First-principles data

We ran r2SCAN+rVV10 on GaPSe2S2 (P1) and found that its electrons per atom (filled shells, Ga 4s) is 1.0, its band centre from the valence band top (filled shells, Ga 4s) is -7.48 eV, its electrons per atom (filled shells, Ga 4p) is 1.7, its electrons per atom (filled shells, P 3p) is 2.9, its electrons per atom (filled shells, Se 4p) is 4.3 and its band centre from the valence band top (filled shells, Se 4p) is -2.28 eV.
We ran r2SCAN+rVV10 on Au2 Ge1 S4 Sr1 (I222) and found that its nearest neighbours (Ge–S) is 2.24 Å, its nearest neighbours (Au–S) is 2.32 Å and its nearest neighbours (Sr–S) is 3.03 Å.